DFT results

When the reaction O-H* + HfCp(NMe2)3 → O-Hf(C5H5)(NMe2)2* + HNMe2 (HfCp(NMe2)3 = (cyclopentadienyl)tris(dimethylamido)hafnium) at a full inhibitor layer of hexanethiol (bound by HexSH + OH* → C6H13S* + H2O; 4.2 per nm²) on a-HfO<sub>2</sub> (6.7 OH/nm²) (lateral cell area: 1.19 nm²) is calculated with HSE06-D3(BJ)//r2SCAN+rVV10 (remark: not checked against measurements; from a constrained structure, not a true saddle; one patch of a glass that a learned potential made), the ΔE‡ relative to the separated reactants is 4.33 eV, the reaction barrier from the adsorbed state is 5.04 eV and the inhibitor-induced shift in transition-state energy (inhibited minus uninhibited surface, each at its best site) is 6.08 eV.
We ran r2SCAN molecular dynamics on the recoil ejection of SiH2 from the surface of H-terminated Si<sub>0.5</sub>Ge<sub>0.5</sub>(100)-(2×1) (one H per dimer atom) after addition of 0.8 HCl per nm² (6.202 eV of recoil energy imparted along the outward normal to the entire SiH<sub>2</sub> moiety, attached via 2 Si–Si bonds with its Si lying 1.84 Å beneath the topmost atom, 1.22 nm² simulation cell, 0 K, single run) and found that its SiH<sub>2</sub> displacement along the outward normal at t = 153.81 fs is 3.51 Å and its SiH<sub>2</sub> displacement along the outward normal at t = 197.81 fs is 4.02 Å.
When dissociation of adsorbed SiClF<sub>3</sub> into SiClF<sub>2</sub>* and F* on Si-terminated C54 TiSi<sub>2</sub>(111) is calculated with harmonic transition-state theory on r2SCAN+rVV10//rev-vdW-DF2 (remark: the same calculation in rev-vdW-DF2 missed its lab check on barriers; DFT didn't follow the whole path), the lg(k<sub>fwd</sub>/s⁻¹) at 200 °C is 2.9, the lg(k<sub>fwd</sub>/s⁻¹) at 300 °C is 4.4, the lg(k<sub>fwd</sub>/s⁻¹) at 400 °C is 5.5, the log10 of the site-normalized backward rate constant in s⁻¹ at unit coverages, 300 °C is 3.8 and the log10 of the probability of reaction per surface impingement from the gas at 300 °C is -9.1.
We ran optB88-vdW//rev-vdW-DF2 on C<sub>2</sub>H<sub>5</sub>(a) → C<sub>2</sub>H<sub>4</sub>(a) + H(a) on TiN(100)-N/Ti (remark: not checked against measurements) and found that its surface reaction energy ΔE, each adsorbate in its own cell is 0.86 eV.
We ran r2SCAN on r2SCAN+rVV10 geometries on a surface O atom (bonded to 3 La, and to Hf of the adsorbate; 0.9 Å below the adsorbate-free surface's top heavy atom) beside the adsorbed product of the step O-H* + HfCl4 → O-HfCl3* + HCl on hydroxylated (0001) surface of hexagonal La<sub>2</sub>O<sub>3</sub> with 10.0 OH groups per nm² (coverage = 0.83/nm2) (remark: one of several forms of this termination; the surface is metastable, as it has a lower form; the product may have lower forms) and found that its initial-state Bader charge of O (no core hole) is -1.30 e.
We ran PBE0-D3(BJ) on r2SCAN+rVV10 geometries on the reaction Si-N + HCl → Si-Cl + H-N of one molecule with one Si-N bond in hydrogenated amorphous SiCN with 39 atomic percent hydrogen (simulated as Si<sub>36</sub>N<sub>22</sub>C<sub>28</sub>H<sub>54</sub>) (one representative scissile bond of 1.77 Å making angles of 113° and 119° at N, first shells: 1 N and 3 C around the attacked Si, 3 Si around the leaving N) (remark: not checked against measurements; the glass is a bond-switching model) and found that its pre-reactive complex energy relative to the separated reactants (free molecule and empty glass) is -0.41 eV.
We ran r²SCAN on chlorine at the coincidence-lattice interface of copper (111) with the oxygen-terminated (0001) face of α-quartz SiO<sub>2</sub> (most stable solute position, Γ = 1/0.66 atoms/nm², 4:1 interface supercell, twisted by 0°, SiO<sub>2</sub> lattice strained 2.8% and 2.8%) (remark: an idealized interface, with no sites tried inside the SiO2) and found that its r<sub>min</sub>(Cl–Cu) measured from the solute is 2.19 Å, its r<sub>min</sub>(Cl–O) measured from the solute is 2.88 Å, its Bader charge on the Cl solute atom is -0.57 e and its site volume of the Cl solute from Voronoi tessellation is 16.0 Å^3.
When the reaction N-H* + Sn(NMe2)4 → N-Sn(NMe2)3* + HNMe2 (first ligand exchange) on β-Si<sub>3</sub>N<sub>4</sub>(0001) bearing 6.0 NH<sub>2</sub> groups and 6.0 NH groups per nm² (1.50 nm² slab cell) is calculated with RPBE//r2SCAN+rVV10 (remark: r2SCAN+rVV10 missed its lab check on barriers; a higher saddle may lie on the way; includes a rearrangement after desorption), the overall activation energy, largest rise from any state to a later one, with desorption included is 2.13 eV.
We ran harmonic transition-state theory on optB88-vdW//rev-vdW-DF2 on the CCHCCHCO* fragmentation step giving CHCCHC* + CO* on an Rh(111) slab (remark: the same calculation in rev-vdW-DF2 missed its lab check on barriers) and found that its lg(k<sub>fwd</sub>/s⁻¹) at 200 °C is 6.4, its lg(k<sub>fwd</sub>/s⁻¹) at 300 °C is 7.8, its lg(k<sub>fwd</sub>/s⁻¹) at 400 °C is 8.8 and its log10 of the site-normalized backward rate constant in s⁻¹ at unit coverages, 300 °C is 1.6.
We ran DD-RSH-CAM on antimony-site tin (SnSb) in AlSb (remark: may be too deep; a lower state may be missing; this method missed its lab check on levels) and found that its PL FWHM (300 K, electron capture, initial charge 0) is 0.24 eV.
We ran r2SCAN+rVV10 on one CH4 molecule in a-SiN:H ([H] = 20 at.%, cell composition Si<sub>44</sub>N<sub>62</sub>H<sub>26</sub>) (closest guest–host pair H···N at 1.86 Å, in one cell's bottleneck, bounded by a ring of 6 Si plus 6 N and centred 0.89 Å from the nearest atom of the glass without the guest) (remark: the glass is a bond-switching model) and found that its distance covered in the barrier-crossing hop is 4.0 Å, its largest net atomic displacement in the glass network on barrier crossing is 1.2 Å, its energy barrier for that single jump from its higher-energy side at coarser settings is 0.52 eV and its activation energy for that single hop out of the deeper well (coarser computational settings) is 3.69 eV.
When gaseous Co(OH)⁻ (quartet, anion of: hydroxocobalt) is calculated with PBE0-D3(BJ)//ωB97X-D3(BJ) (remark: the doublet is spin-contaminated, so the true gap may differ much), the change in electronic energy from quartet to doublet is 0.61 eV.
We ran PBEsol on halite-structured Al<sub>0.67</sub>Sc<sub>0.33</sub>N with a cation-site Zn occupancy of 6.25% and compensating nitrogen vacancies making up 2.08% of the N sublattice (unstressed, disorder represented by a single Al<sub>29</sub>Sc<sub>16</sub>Zn<sub>3</sub>N<sub>47</sub> quasirandom cell) (remark: not checked against measurements) and found that its cell length a is 4.229 Å.
We ran rev-vdW-DF2 on cubic Rh<sub>2</sub>Zn<sub>11</sub> (#217) and found that its shortest Rh-Zn interatomic distance is 2.599 Å and its closest Zn–Zn separation is 2.602 Å.
When a Si atom (bonded to 1 O at 1.64 Å and 3 Si at 2.32 to 2.40 Å; 0.6 Å into the Si0.75Ge0.25 from the Si0.75Ge0.25/SiO2 interface at the channel's lower face) in a stack of HfO2/SiO2 on Si0.75Ge0.25(001) strained to Si is calculated with PBEsol ΔSCF on HSE06 geometries (remark: atoms' shifts narrowly missed their lab check; one small model of the interface; the alloy is an ordered stand-in; the frozen core made Si's shifts 12% too large in test molecules), the Si 2p CLS vs. mean BE inside Si<sub>0.75</sub>Ge<sub>0.25</sub> is 0.83 eV, the Si 2p core-level shift in the initial-state approximation, referenced to the mean line inside the Si<sub>0.75</sub>Ge<sub>0.25</sub> is 0.45 eV and the core-hole screening contribution to the Si 2p shift with respect to the average line in the interior of the Si<sub>0.75</sub>Ge<sub>0.25</sub> is 0.38 eV.
We ran PBE0-D3(BJ)/SMD//B3LYP-D4 on Si(SiH<sub>3</sub>)<sub>3</sub>-Cl + HF<sub>2</sub>⁻ (Si-Cl cleavage in water, cluster model of halogen-etched Si) (3 more waters included explicitly, 1 mol dm⁻³ etchant, proceeds directly with no adduct) (remark: this method missed its lab check) and found that its ΔG(separated reactants → reactant complex) at 25 °C is 28.3 kJ/mol and its Gibbs free energy change from the separated reactants to the product complex at 25 °C is -16.9 kJ/mol.
When the polar Pca2₁ phase of ZrO<sub>2</sub> with 6.25 cat.% Y and 6.25 cat.% Nb ((001) epitaxial film, +2% biaxial strain, alloy modeled by one Zr<sub>28</sub>Y<sub>2</sub>Nb<sub>2</sub>O<sub>64</sub> SQS) is calculated with LDA (remark: not checked against measurements), the cell length a is 5.321 Å, the b-axis lattice constant is 5.124 Å and the unit-cell dimension along the c axis is 4.973 Å.
We ran transition-state theory on HSE06-D3(BJ)//r2SCAN+rVV10 on H2 adsorbed on Cu2O(100) with 5.6 bridging OH per nm² (a model of copper's native oxide), carrying the product of O-H* + RuO4 → O-RuO3(OH)* (1.43 nm² cell, gas at 10 Pa) (remark: not checked against measurements; the precursor's own reaction is doubtful) and found that its log10 of the equilibrium fractional coverage of the molecular (non-dissociated) precursor state at 250 °C, ignoring its reactions is -7.6.
When gaseous Ta(SH)5 (name: pentakis(sulfanyl)tantalum) is calculated with ωB97X-D3(BJ), the shortest central atom–ligand distance d(Ta–S) is 2.350 Å, the maximum Ta–S distance (central atom to ligand) is 2.391 Å, the narrowest S–Ta–S angle is 85 ° and the largest angle subtended at Ta by two S atoms is 160 °.
We ran r²SCAN on trigonal SiO<sub>2</sub> (#152) (α-quartz, uniaxial compression along [2-1-10], all other stress components relaxed) and found that its interatomic distance of the most elongated Si-O neighbor pair at 10% strain in compression is 1.624 Å, its interatomic distance of the most elongated Si-O neighbor pair at 12% strain in compression is 1.627 Å, its interatomic distance of the most elongated Si-O neighbor pair at 14% strain in compression is 1.631 Å, its interatomic distance of the most elongated Si-O neighbor pair at 16% strain in compression is 1.637 Å, its interatomic distance of the most elongated Si-O neighbor pair at 18% strain in compression is 1.644 Å and its interatomic distance of the most elongated Si-O neighbor pair at 19% strain in compression is 1.648 Å.
When gaseous RuCl(CO)3 (name: tricarbonylchlororuthenium) is calculated with ωB97M-V without VV10//ωB97X-D3(BJ), the net dipole moment is 3.25 D.
When substitutional B at a top-layer Si site of the Si-terminated tetragonal WSi<sub>2</sub>(112) surface (B moves off-site on relaxation) is calculated with BEEF-vdW on rescaled rev-vdW-DF2 geometries (remark: the same calculation in rev-vdW-DF2 missed its lab check on pure metals), the E<sub>form</sub>(B_Si) with respect to BH<sub>3</sub>(g) − 3/2 H<sub>2</sub>(g) and solid Si is -0.30 eV and the impurity segregation energy, E(this site) − E(same site type 4.4 Å deep) is -1.10 eV.
When the gas-phase ion-pair formation e⁻ + CMe4 → tBu⁺ + CH3⁻ + e⁻ (parent molecule: neopentane) is calculated with ωB97M-V//ωB97X-D3(BJ) (remark: not checked against measurements), the thermochemical onset at 0 K is 10.22 eV.
When polar orthorhombic (Pca21) Hf<sub>0.5</sub>Zr<sub>0.5</sub>O<sub>2</sub> with Y on 6.25% of the cation sites and compensating vacancies on 1.56% of the O sites (zero pressure, single Hf<sub>15</sub>Zr<sub>15</sub>Y<sub>2</sub>O<sub>63</sub> SQS realization, lowest switching path found with all atoms free to move independently, 32 f.u.) is calculated with r2SCAN+rVV10 (remark: not checked against measurements), the activation barrier for ferroelectric switching is 40.9 meV per formula unit.
We ran transition-state theory on CCSD(T)//PBE0-D3(BJ) with Lindemann falloff on the gas-phase reaction Al(CH2CHCH2)(N(CH3)2)2 → Al(N(CH3)2) + CH3N(CH3)CH2CHCH2 (remark: the same calculation in ωB97M-V missed its lab check on main-group rates; the saddle lies below the separated products) and found that its log10 of the rate constant in s⁻¹ at 300 °C in 100 Pa of N<sub>2</sub> is -4.7.
When Pt on free-standing graphene with an N_4 divacancy (N substituting rim carbons) is calculated with rev-vdW-DF2 on r2SCAN+rVV10 geometries (remark: the same calculation in r2SCAN+rVV10 missed its lab check), the −ΔE<sub>ads</sub> at the most stable site, relative to the free atom is 7.93 eV and the lowest-energy-site energy with respect to an adatom on the pristine monolayer is -6.08 eV.
When one N atom replacing one O atom in amorphous Ga-Zn oxide (Ga:Zn atomic ratio 1:1) (O site with Ga–O = 1.79 Å and Zn–O = 1.90, 1.95 Å before defect formation, E<sub>F</sub> = E<sub>CBM</sub>, chemical potentials from ½N<sub>2</sub> and ½O<sub>2</sub>) is calculated with HSE06 (remark: a learned potential made the glass; not checked against measurements, and a related check on crystals missed; one site in one model), the E^f (q = -1) is 3.58 eV.
We ran optB88-vdW//r2SCAN+rVV10 on the reaction HfCl4 → HfCl3* + Cl* at a full inhibitor layer of isopropanol (bound by iPrOH → C3H7O* + ½ H2; 3.8 per nm²), less one molecule per cell, on bare Ru(0001) (1.57 nm² cell) (remark: not checked against measurements; the inhibitors move aside, over an unknown barrier) and found that its ΔE, separated reactants → adsorbed products is -1.82 eV.
We ran r2SCAN+rVV10 on a freestanding (100)-oriented monoclinic Hf<sub>0.5</sub>Zr<sub>0.5</sub>O<sub>2</sub> (P21/c) thin film with a thickness of 6 cation layers (alternate-plane Hf/Zr ordering, ε<sub>biaxial</sub> = -1.5%, bare surfaces) (remark: the same calculation in HSE06 missed its lab check; the k-mesh can miss a band edge) and found that its IP (bulk VBM, average of both sides) is 7.78 eV.
When the gas-phase reaction Y(NHtBu)3 → Y(NHtBu)2 + NHtBu is calculated with r2SCAN-D4//PBE0-D3(BJ) (remark: not checked against measurements), the bond dissociation enthalpy (BDE) at 298 K is 359.6 kJ/mol.
We ran HSE06 on an N dangling bond (backed by three Ga) near the interface of Al2SiO5 on GaN(0001) (1.0 Å into the GaN from interface 2, the N face, (000-1), of GaN against Al2SiO5, total charge 0, reaction: N• + H2 → N-H + H) (remark: one path at one site in one model; not checked against measurements) and found that its E<sub>a</sub>,fwd is 0.24 eV, its activation energy for the reverse reaction, E<sub>a</sub>,r is 0.67 eV and its energy difference between final and initial states, E<sub>f</sub> − E<sub>i</sub> is -0.43 eV.
When dissociative electron attachment to gas-phase YH<sub>2</sub>(NH<sub>2</sub>) forming NH<sub>2</sub>⁻ and YH<sub>2</sub> is calculated with ωB97M-V//ωB97X-D3(BJ) (remark: not checked against measurements), the thermochemical onset at 0 K is 3.74 eV.